First-principles data

PdPtSi2 (palladium platinum silicide) (P2_1/m, No. 11)
functional: r2SCAN
electrical resistivity due to phonon scattering at room temperature in the direction of highest conductivity, calculated with r²SCAN: 16.53 micro-ohm cm
ρ_max/ρ_min over crystal directions in r2SCAN: 1.38
phonon-limited resistivity at 77 K from the Ziman formula (r2SCAN): 3.06 micro-ohm cm
r2SCAN relative temperature coefficient of the electron-phonon resistivity, d(ln ρ)/dT, at room temperature: 0.365 % per K
Drude momentum relaxation time at room temperature calculated with r²SCAN: 10.7 fs
plasma energy ħω_p (r2SCAN): 4.99 eV

Hf2CuGe4 (hafnium copper germanide) (Cmcm, No. 63)
functional: r2SCAN
electrical resistivity due to phonon scattering at room temperature in the direction of highest conductivity, calculated with r²SCAN: 18.78 micro-ohm cm

Hf2Zr2C3 (hafnium zirconium carbide) (C2/c, No. 15)
functional: r2SCAN
electrical resistivity due to phonon scattering at room temperature in the direction of highest conductivity, calculated with r²SCAN: 17.92 micro-ohm cm
ρ_max/ρ_min over crystal directions in r2SCAN: 1.49
phonon-limited resistivity at 77 K from the Ziman formula (r2SCAN): 1.89 micro-ohm cm
r2SCAN relative temperature coefficient of the electron-phonon resistivity, d(ln ρ)/dT, at room temperature: 0.469 % per K
Drude momentum relaxation time at room temperature calculated with r²SCAN: 20.9 fs
plasma energy ħω_p (r2SCAN): 3.24 eV

LaCu9Ga2 (I41/amd)
functional: r2SCAN
electrical resistivity due to phonon scattering at room temperature in the direction of highest conductivity, calculated with r²SCAN: 27.27 micro-ohm cm

Ba6Pd2Ag (P-31m)
functional: r2SCAN
electrical resistivity due to phonon scattering at room temperature in the direction of highest conductivity, calculated with r²SCAN: 43.94 micro-ohm cm
ρ_max/ρ_min over crystal directions in r2SCAN: 1.10
phonon-limited resistivity at 77 K from the Ziman formula (r2SCAN): 11.08 micro-ohm cm
r2SCAN relative temperature coefficient of the electron-phonon resistivity, d(ln ρ)/dT, at room temperature: 0.337 % per K
Drude momentum relaxation time at room temperature calculated with r²SCAN: 21.7 fs
plasma energy ħω_p (r2SCAN): 2.19 eV

La2CdSi2 (lanthanum cadmium silicide) (P4/mbm, No. 127)
functional: r2SCAN
electrical resistivity due to phonon scattering at room temperature in the direction of highest conductivity, calculated with r²SCAN: 69.63 micro-ohm cm

Ni3Si4 (nickel silicide) (R-3m, No. 166)
functional: r2SCAN
electrical resistivity due to phonon scattering at room temperature in the direction of highest conductivity, calculated with r²SCAN: 8.71 micro-ohm cm
ρ_max/ρ_min over crystal directions in r2SCAN: 2.82
phonon-limited resistivity at 77 K from the Ziman formula (r2SCAN): 1.57 micro-ohm cm
r2SCAN relative temperature coefficient of the electron-phonon resistivity, d(ln ρ)/dT, at room temperature: 0.377 % per K
Drude momentum relaxation time at room temperature calculated with r²SCAN: 9.9 fs
plasma energy ħω_p (r2SCAN): 6.68 eV

Sr3In4Pb intermetallic (Cmcm, No. 63)
functional: r2SCAN
electrical resistivity due to phonon scattering at room temperature in the direction of highest conductivity, calculated with r²SCAN: 44.97 micro-ohm cm